Calculations on a shorted capacitor of wurtzite Al0.67Sc0.33N (0001) between Pt(111) electrodes (8 cation planes thick, ordered alloy with zigzag chains of the rarer cation, fcc Pt strained to fit the film, abrupt single-domain model, with 1 N removed and 1 O added for each outermost cation at its top interface, polarized away from the top interface, planes counted from the interface that the polarization points away from) with r2SCAN+rVV10 (remark: not checked against measurements) yield a local cation–anion polar displacement normal to the interface at cation plane 2 of 0.52 Å, a local cation–anion polar displacement normal to the interface at cation plane 3 of 0.53 Å, a local cation–anion polar displacement normal to the interface at cation plane 4 of 0.52 Å, a local cation–anion polar displacement normal to the interface at cation plane 5 of 0.52 Å, a local cation–anion polar displacement normal to the interface at cation plane 6 of 0.52 Å and a local cation–anion polar displacement normal to the interface at cation plane 7 of 0.52 Å.
With r2SCAN+rVV10, we obtain for a shorted capacitor of polar (Pca21) HfO2 (001) between NiSi2(110) electrodes (8 cation planes thick, fluorite-type NiSi2 strained to fit the film, abrupt single-domain model, polarization counted from cubic fluorite, polarized from bottom to top, with one O moved from the film's outermost layer into the electrode at the top interface, one per 79 Å², neutral cell, planes counted from the interface that the polarization points away from) (remark: not checked against measurements) a local cation–anion polar displacement normal to the interface at cation plane 2 of 0.33 Å, a local cation–anion polar displacement normal to the interface at cation plane 3 of 0.34 Å, a local cation–anion polar displacement normal to the interface at cation plane 4 of 0.34 Å, a local cation–anion polar displacement normal to the interface at cation plane 5 of 0.35 Å, a local cation–anion polar displacement normal to the interface at cation plane 6 of 0.36 Å and a local cation–anion polar displacement normal to the interface at cation plane 7 of 0.36 Å.
With r2SCAN+rVV10, we obtain for a polar Pca2_1 ZrO₂(001) slab between the Ti faces of two TiN(111) electrodes shorted together (8 cation planes thick, rock-salt TiN strained to fit the film, abrupt single-domain model, polarization counted from cubic fluorite, with 1/2 O removed and 1/2 N added for each outermost cation at its top interface, polarized away from the top interface, planes counted from the interface that the polarization points away from) (remark: not checked against measurements) a local cation–anion polar displacement normal to the interface at cation plane 2 of 0.23 Å, a local cation–anion polar displacement normal to the interface at cation plane 3 of 0.24 Å, a local cation–anion polar displacement normal to the interface at cation plane 4 of 0.25 Å, a local cation–anion polar displacement normal to the interface at cation plane 5 of 0.25 Å, a local cation–anion polar displacement normal to the interface at cation plane 6 of 0.24 Å and a local cation–anion polar displacement normal to the interface at cation plane 7 of 0.23 Å.